Simulation summary

Ti-W-Ru compound Ti4WRu3 [P4/mmm], (110) facet, slab thickness = 10.8 Å by r²SCAN+rVV10 → density of states within about 0.2 eV of the Fermi energy 0.839 states/eV per atom
Y-Ga-Sn compound Y6GaSn2 [P-62m] by BEEF-vdW → density of states within about 0.2 eV of the Fermi energy 1.633 states/eV per atom
Pt-In compound Pt4In [I4/m], (100) facet, slab thickness = 12.5 Å by r²SCAN+SOC → density of states within about 0.2 eV of the Fermi energy 0.776 states/eV per atom
Mo-Ir compound MoIr, (110) film, thickness ≈ 10 Å, indexed as {100} in the underlying cubic cell, Rh substituted for the outermost Ir by vdW-DF3-opt2 → density of states within about 0.2 eV of the Fermi energy 1.045 states/eV per atom
hexagonal Ti3Sn(0001) slab, slab thickness = 7.0 Å by PBEsol → density of states within about 0.2 eV of the Fermi energy 1.991 states/eV per atom
MoRu3Al2 [P4/mmm], (110) surface, 8.4 Å film by HSEsol → density of states within about 0.2 eV of the Fermi energy 0.375 states/eV per atom
Eu-Ga compound EuGa4 [I4/mmm] by HSE06 → density of states within about 0.2 eV of the Fermi energy 0.171 states/eV per atom, spin polarisation in the vicinity of the Fermi level 13.28 %, largest local magnetic moment (spin contribution) 6.974 Bohr magnetons
Ti2V2W3 [R-3m] by PBEsol → density of states within about 0.2 eV of the Fermi energy 1.386 states/eV per atom, isotropic shear modulus μ (Hill approximation) 67.89 GPa, aggregate Young's modulus Y (VRH) 184.7 GPa, elastic stiffness c11 308.0 GPa, elastic stiffness c12 172.0 GPa, elastic stiffness c13 179.7 GPa
Co2AgCu [R3m] by vdW-DF-cx → density of states within about 0.2 eV of the Fermi energy 0.623 states/eV per atom, Fermi-surface average of vF 4.539 10⁵ m/s, spin polarisation in the vicinity of the Fermi level -50.06 %, largest local magnetic moment (spin contribution) 1.667 Bohr magnetons
Sr-Rh-Ga compound SrRhGa [P4/nmm] by optB88-vdW → density of states within about 0.2 eV of the Fermi energy 0.280 states/eV per atom
manganese iron sulfide (MnFeS3) [P21/m], (110) facet, slab thickness = 11.2 Å by r2SCAN → density of states within about 0.2 eV of the Fermi energy 0.249 states/eV per atom, spin polarisation in the vicinity of the Fermi level 81.57 %, largest local magnetic moment (spin contribution) 3.950 Bohr magnetons
Zr2NbBi [P4/mmm], (110) surface, 15.5 Å film by r2SCAN → density of states within about 0.2 eV of the Fermi energy 0.727 states/eV per atom
Rh-Pd-Ni compound RhPd4Ni4 [I4/mmm], (100) facet, slab thickness = 7.9 Å by r²SCAN+rVV10 → density of states within about 0.2 eV of the Fermi energy 0.745 states/eV per atom, spin polarisation in the vicinity of the Fermi level -62.72 %, largest local magnetic moment (spin contribution) 1.095 Bohr magnetons
Sc-Pt compound ScPt, (110) film, t ≈ 14 Å, outermost Pt atoms replaced with Pd by PBEsol → density of states within about 0.2 eV of the Fermi energy 0.619 states/eV per atom
barium palladium germanide (Ba2PdGe), (11-20) film, thickness ≈ 9 Å, indices referred to the ordered cell by GAM → density of states within about 0.2 eV of the Fermi energy 0.891 states/eV per atom
tungsten tin sulfide (WSnS4) [Pmmn], sheet, thickness 1 layer by rVV10 → density of states within about 0.2 eV of the Fermi energy 0.352 states/eV per atom
PtTa2S6 [C2/m] by HSE06+D3(BJ) → density of states within about 0.2 eV of the Fermi energy 0.061 states/eV per atom
W-Pt-Ni compound W2Pt4Ni3 [C2/m] by r²SCAN-L → density of states within about 0.2 eV of the Fermi energy 0.469 states/eV per atom
CuGeP2 [I-42d] by BEEF-vdW → density of states within about 0.2 eV of the Fermi energy 0.511 states/eV per atom
Ta-Fe compound Ta5Fe [P4/mmm], (101) facet, slab thickness = 9.1 Å by HSE06 → density of states within about 0.2 eV of the Fermi energy 0.672 states/eV per atom, spin polarisation in the vicinity of the Fermi level -4.01 %, largest local magnetic moment (spin contribution) 2.632 Bohr magnetons
V2PtNi8 [C2/m], (001) surface, 10.8 Å film by WC → density of states within about 0.2 eV of the Fermi energy 1.158 states/eV per atom
AgCd [Pm-3m], (110) surface, 14.1 Å film by LDA (remark: doubtful) → density of states within about 0.2 eV of the Fermi energy 0.293 states/eV per atom
Pt-Ag-Cu compound PtAgCu2 [P4/mmm], (110) facet, slab thickness = 3.9 Å by PBEsol (remark: doubtful) → density of states within about 0.2 eV of the Fermi energy 0.466 states/eV per atom
Ba-Ir-Cu-Zn compound Ba4IrCuZn2 [P-6m2], (11-20) facet, slab thickness = 11.1 Å by PBEsol → density of states within about 0.2 eV of the Fermi energy 0.701 states/eV per atom